First-principles data

Task: estimate the r2SCAN+rVV10 result for Al1 Mg1 Sb1 Te1 in R3m.
Answer: volume per atom 31.2 A^3/atom

Q: What does r2SCAN give for Lu1 Sb2 Sc1 in R-3m?
A: The magnetic moment per atom is 0.00 μ_B/atom.

Q: What does r2SCAN+U give for Co3 Cu13 Mg6 O26 Rh1 Sb3 in C2?
A: The MFP above which phonons contribute half of κ_L at room temperature from the Boltzmann transport equation with r²SCAN+U is 153.8 nm, the κ_l,avg (300 K, isotopically pure, BTE, r²SCAN+U) is 18.97 W m-1 K-1, the four-phonon contribution to the total scattering rate of heat-carrying phonons at room temperature (BTE, r2SCAN+U) is 10.6 % and the κ_L/κ_L,bulk for 50 nm grains at room temperature (r2SCAN+U) is 37 %.

Task: estimate the r2SCAN result for Sc1 Se1 Si1 in P4/nmm.
Answer: incompressibility 84 GPa

Q: What does r2SCAN+rVV10 give for MgHgO2 in R-3m?
A: The magnetic moment per atom is 0.00 μ_B/atom.

Task: estimate the r2SCANh result for Ag1 Al1 As4 Si2 in I-4.
Answer: magnetic moment per atom 0.00 μ_B/atom

Task: estimate the PBEsol with the gap of HSE06, with independent particles result for Bi1 Cl6 Lu1 in R3 (gap: HSE06, wavelength: 193, period: 100, width: 30, height: 150).
Answer: real part of the film's complex refractive index at 193 nm 2.20 and thin-film extinction coefficient (k) at λ = 193 nm 1.25

Q: What does r2SCAN give for a (111) slab of B1 In2 La6 in Fm-3m?
A: The work function Φ is 3.07 eV.